* Li3ZrCl7 (space group Cm): r2SCAN+rVV10 principal EFG component Vzz at the Zr site 1.79 ×10²¹ V/m², ηQ(Zr) 0.42, Zr NQCC (absolute value) 7.61 MHz, highest nuclear quadrupole resonance frequency of zirconium 2.21 MHz
* Ba5Cd2Sb4O2 (space group C2/m): r2SCAN+rVV10 principal EFG component Vzz at the Cd site -3.65 ×10²¹ V/m², ηQ(Cd) 0.15, principal EFG component Vzz at the O site 1.77 ×10²¹ V/m², ηQ(O) 0.14, O NQCC (absolute value) 1.09 MHz, highest nuclear quadrupole resonance frequency of oxygen 0.327 MHz
* BaZnBiAs (space group I4/mmm): r2SCAN+rVV10 principal EFG component Vzz at the Ba site 1.00 ×10²¹ V/m², ηQ(Ba) 0.00, Ba NQCC (absolute value) 5.70 MHz, highest nuclear quadrupole resonance frequency of barium 2.85 MHz, principal EFG component Vzz at the Zn site 0.70 ×10²¹ V/m², ηQ(Zn) 0.00
* Ti4Sb (space group Imma): DFT-r2SCAN principal EFG component Vzz at the Sb site -7.12 ×10²¹ V/m², ηQ(Sb) 0.86, Sb NQCC (absolute value) 93.4 MHz, highest nuclear quadrupole resonance frequency of antimony 25.3 MHz
* W3Ni2Ir2 (space group Cmmm): DFT-r2SCAN principal EFG component Vzz at the Ni site 4.67 ×10²¹ V/m², ηQ(Ni) 0.16, Ni NQCC (absolute value) 18.3 MHz, highest nuclear quadrupole resonance frequency of nickel 9.17 MHz
* SrGe2As2 (space group R-3m): r2SCAN+rVV10 principal EFG component Vzz at the Sr site -0.96 ×10²¹ V/m², ηQ(Sr) 0.00, Sr NQCC (absolute value) 7.05 MHz, highest nuclear quadrupole resonance frequency of strontium 1.18 MHz, principal EFG component Vzz at the Ge site -3.32 ×10²¹ V/m², ηQ(Ge) 0.00
* LaRh2SnGe (space group P4/nmm): DFT-r2SCAN principal EFG component Vzz at the Ge site -5.76 ×10²¹ V/m², ηQ(Ge) 0.00, Ge NQCC (absolute value) 27.3 MHz, highest nuclear quadrupole resonance frequency of germanium 4.55 MHz
* La2ZrPt4Ga3 (space group P-4m2): DFT-r2SCAN principal EFG component Vzz at the La site 6.53 ×10²¹ V/m², ηQ(La) 0.34, La NQCC (absolute value) 32.5 MHz, highest nuclear quadrupole resonance frequency of lanthanum 6.89 MHz, principal EFG component Vzz at the Zr site 6.90 ×10²¹ V/m², ηQ(Zr) 0.00
* Ca4Pt3Ge (space group Pmm2): DFT-r2SCAN principal EFG component Vzz at the Ge site 5.51 ×10²¹ V/m², ηQ(Ge) 0.65, Ge NQCC (absolute value) 26.1 MHz, highest nuclear quadrupole resonance frequency of germanium 4.20 MHz
* Zr3FeAl3Sn2 (space group P-62m): DFT-r2SCAN principal EFG component Vzz at the Al site -2.64 ×10²¹ V/m², ηQ(Al) 0.43, Al NQCC (absolute value) 9.36 MHz, highest nuclear quadrupole resonance frequency of aluminum 2.72 MHz, principal EFG component Vzz at the Sn site -7.68 ×10²¹ V/m², ηQ(Sn) 0.00
* Ni8GeSi7 (space group P-1): DFT-r2SCAN principal EFG component Vzz at the Ge site 5.06 ×10²¹ V/m², ηQ(Ge) 0.74, Ge NQCC (absolute value) 24.0 MHz, highest nuclear quadrupole resonance frequency of germanium 3.81 MHz
* TlNiInBr6 (space group P312): r2SCAN+U+rVV10 principal EFG component Vzz at the In site 0.82 ×10²¹ V/m², ηQ(In) 0.00, In NQCC (absolute value) 15.4 MHz, highest nuclear quadrupole resonance frequency of indium 2.56 MHz, principal EFG component Vzz at the Br site -24.5 ×10²¹ V/m², ηQ(Br) 0.51
* SrYMg2Au4 (space group R-3m): DFT-r2SCAN principal EFG component Vzz at the Sr site -3.31 ×10²¹ V/m², ηQ(Sr) 0.00, Sr NQCC (absolute value) 24.4 MHz, highest nuclear quadrupole resonance frequency of strontium 4.06 MHz, principal EFG component Vzz at the Y site -3.74 ×10²¹ V/m², ηQ(Y) 0.00
* Sc4Ni3Ga (space group R-3m): DFT-r2SCAN principal EFG component Vzz at the Ga site -1.42 ×10²¹ V/m², ηQ(Ga) 0.00, Ga NQCC (absolute value) 5.88 MHz, highest nuclear quadrupole resonance frequency of gallium 2.94 MHz
* NbV5Sb2 (space group P-4m2): DFT-r2SCAN principal EFG component Vzz at the Nb site 3.21 ×10²¹ V/m², ηQ(Nb) 0.00, Nb NQCC (absolute value) 24.9 MHz, highest nuclear quadrupole resonance frequency of niobium 4.14 MHz, principal EFG component Vzz at the Sb site -3.32 ×10²¹ V/m², ηQ(Sb) 0.15
* K3LaEr2Se6 (space group C2/m): r2SCAN+rVV10 principal EFG component Vzz at the La site 4.90 ×10²¹ V/m², ηQ(La) 0.00, La NQCC (absolute value) 24.4 MHz, highest nuclear quadrupole resonance frequency of lanthanum 5.23 MHz
* La2PdAl4Ge2 (space group I4/mmm): DFT-r2SCAN principal EFG component Vzz at the La site 5.17 ×10²¹ V/m², ηQ(La) 0.00, La NQCC (absolute value) 25.7 MHz, highest nuclear quadrupole resonance frequency of lanthanum 5.52 MHz, principal EFG component Vzz at the Pd site 1.07 ×10²¹ V/m², ηQ(Pd) 0.00
* LaMgGeSi (space group I41/amd): DFT-r2SCAN principal EFG component Vzz at the Si site 2.57 ×10²¹ V/m², ηQ(Si) 0.78
* Fr2NaFeF6 (space group Fm-3m): r2SCAN+U principal EFG component Vzz at the Fr site 0.00 ×10²¹ V/m², principal EFG component Vzz at the Na site 0.00 ×10²¹ V/m², principal EFG component Vzz at the Fe site 0.00 ×10²¹ V/m², principal EFG component Vzz at the F site 7.30 ×10²¹ V/m², ηQ(F) 0.00
* SrAg2F4 (space group Cmmm): DFT-r2SCAN principal EFG component Vzz at the Ag site 2.92 ×10²¹ V/m², ηQ(Ag) 0.67, principal EFG component Vzz at the Sr site -6.95 ×10²¹ V/m², ηQ(Sr) 0.57, Sr NQCC (absolute value) 51.2 MHz, highest nuclear quadrupole resonance frequency of strontium 8.31 MHz
* YCo6As4 (space group P-6m2): DFT-r2SCAN principal EFG component Vzz at the Y site -3.78 ×10²¹ V/m², ηQ(Y) 0.09
* Zr4Ga2CN (space group P-3m1): DFT-r2SCAN principal EFG component Vzz at the N site -0.36 ×10²¹ V/m², ηQ(N) 0.00, N NQCC (absolute value) 0.177 MHz, highest nuclear quadrupole resonance frequency of nitrogen 0.133 MHz
* MnSiS4 (space group C2/m): r2SCAN+rVV10 principal EFG component Vzz at the Mn site -0.58 ×10²¹ V/m², ηQ(Mn) 0.14, Mn NQCC (absolute value) 4.65 MHz, highest nuclear quadrupole resonance frequency of manganese 1.39 MHz, principal EFG component Vzz at the Si site -0.31 ×10²¹ V/m², ηQ(Si) 0.61
* Y2Au3Ga (space group Pmm2): DFT-r2SCAN principal EFG component Vzz at the Ga site 12.2 ×10²¹ V/m², ηQ(Ga) 0.13, Ga NQCC (absolute value) 50.2 MHz, highest nuclear quadrupole resonance frequency of gallium 25.2 MHz
* SrCu4Ga4 (space group I4/m): DFT-r2SCAN principal EFG component Vzz at the Sr site 6.05 ×10²¹ V/m², ηQ(Sr) 0.00, Sr NQCC (absolute value) 44.6 MHz, highest nuclear quadrupole resonance frequency of strontium 7.43 MHz, principal EFG component Vzz at the Cu site 3.84 ×10²¹ V/m², ηQ(Cu) 0.12
* Y2MgGeO6 (space group R-3): DFT-r2SCAN principal EFG component Vzz at the Y site 11.8 ×10²¹ V/m², ηQ(Y) 0.00, principal EFG component Vzz at the Mg site 0.70 ×10²¹ V/m², ηQ(Mg) 0.00, Mg NQCC (absolute value) 3.36 MHz, highest nuclear quadrupole resonance frequency of magnesium 1.01 MHz
* Zr2Se (space group P6_3/mmc): DFT-r2SCAN principal EFG component Vzz at the Zr site 0.23 ×10²¹ V/m², ηQ(Zr) 0.00, Zr NQCC (absolute value) 0.974 MHz, highest nuclear quadrupole resonance frequency of zirconium 0.292 MHz, principal EFG component Vzz at the Se site 4.26 ×10²¹ V/m², ηQ(Se) 0.00
* La2Au3InAl4 (space group P-4m2): DFT-r2SCAN principal EFG component Vzz at the La site 7.01 ×10²¹ V/m², ηQ(La) 0.36, La NQCC (absolute value) 34.9 MHz, highest nuclear quadrupole resonance frequency of lanthanum 7.38 MHz, principal EFG component Vzz at the In site -14.8 ×10²¹ V/m², ηQ(In) 0.00
* wurtz-stannite Li2CdGeO4: DFT-r2SCAN principal EFG component Vzz at the Ge site 0.95 ×10²¹ V/m², ηQ(Ge) 0.78, Ge NQCC (absolute value) 4.52 MHz, highest nuclear quadrupole resonance frequency of germanium 0.715 MHz
* LaAu3Zn9 (space group C2/m): DFT-r2SCAN principal EFG component Vzz at the La site 6.67 ×10²¹ V/m², ηQ(La) 0.24, La NQCC (absolute value) 33.2 MHz, highest nuclear quadrupole resonance frequency of lanthanum 7.08 MHz
* SrCaSbF2 (space group I4mm): DFT-r2SCAN principal EFG component Vzz at the Sr site -2.23 ×10²¹ V/m², ηQ(Sr) 0.00, Sr NQCC (absolute value) 16.4 MHz, highest nuclear quadrupole resonance frequency of strontium 2.74 MHz, principal EFG component Vzz at the Ca site 0.54 ×10²¹ V/m², ηQ(Ca) 0.00
* YbCu4In (space group F-43m): DFT-r2SCAN principal EFG component Vzz at the Yb site 0.00 ×10²¹ V/m², principal EFG component Vzz at the Cu site -4.84 ×10²¹ V/m², ηQ(Cu) 0.00, Cu NQCC (absolute value) 25.7 MHz, highest nuclear quadrupole resonance frequency of copper 12.9 MHz, principal EFG component Vzz at the In site 0.00 ×10²¹ V/m²